Calculated properties

Task: estimate the r2SCAN result for Ca4Cu4Si3 in Cmcm.
Answer: Ca 3d projected DOS at the Fermi level (states/eV per Ca atom) 0.35, Cu 3d projected DOS at the Fermi level (states/eV per Cu atom) 0.078 and Si 3p projected DOS at the Fermi level (states/eV per Si atom) 0.28

Task: estimate the r2SCAN result for HfTiMoPt in F-43m.
Answer: small-sphere absorption in water over the 400–700 nm range 9.1 μm²/μm³ and small-sphere absorption in water over the 700–1350 nm range 3.3 μm²/μm³

Q: What does r²SCAN+rVV10 give for Sr3ZnN in Pm-3m?
A: The volume per atom is 28 Å3/atom.

Q: What does r²SCAN shifted to the HSE06 gap + spin-orbit coupling give for Ga2PoSe2 in I41md?
A: The n_∞ is 2.76, the electronic dielectric constant is 7.64, the index of refraction at 589 nm is 3.28, the Δn(λ → ∞) is 0.023, the birefringence (λ = 589 nm) is 0.160 and the photon energy hν at the 1 per micron onset of direct absorption is 1.89 eV.

Q: What does r²SCAN+rVV10 give for Cs2AgSnBr5 in Cmc21?
A: The energy above hull (E_hull) is 45 meV per atom, the cohesive energy per atom is 3.02 eV/atom, the density is 4.54 g/cm3 and the DFT+SOC formation energy is -1.284 eV/atom.

Task: estimate the r2SCAN result for RhPt2Ge4 in C2/m.
Answer: stiffness coefficient c11 311 GPa, stiffness coefficient c12 97.4 GPa, stiffness coefficient c13 95.2 GPa, stiffness coefficient c22 158 GPa, stiffness coefficient c23 111 GPa and stiffness coefficient c33 245 GPa

Q: What does r²SCAN+rVV10 give for NbSeF9 in R3?
A: The energy above hull (E_hull) is 0.0 meV per atom, the cohesive energy per atom is 4.27 eV/atom and the density is 3.52 g/cm3.
Experiment gives it a density of 3.15 g/cm³ (single crystal, X-ray density, X-ray diffraction).

Q: What does r2SCAN give for CuAlTeO6 in P42nm?
A: The stiffness coefficient c11 is 286 GPa, the stiffness coefficient c12 is 176 GPa, the stiffness coefficient c13 is 130 GPa, the stiffness coefficient c33 is 464 GPa, the stiffness coefficient c44 is 131 GPa and the stiffness coefficient c66 is 198 GPa.